First-principles data

Crystal & System & Functional & Remark & Excess stress per face along the cell's 7.86 Å edge (positive if tensile) [N/m] & Excess stress per face perpendicular to the cell's 7.86 Å edge (positive if tensile) [N/m] & Magnitude of the shear excess stress per face along the cell's 7.86 Å edge [N/m] \\
\hline
free-standing (0001) film of 4 cation layers cut from hexagonal (P-3m1) La2O3 & 2×2 slab supercell, top and bottom each binding 5 H$_2$O per 53 Å² cell, (hkl) in the 3.9 × 3.9 × 6.1 Å setting & r2SCAN+rVV10 & not checked against measurements; the film left that phase as it relaxed, and what it became depends on the search; the phase may yet survive in DFT & -1.52 & -1.12 & 0.02 \\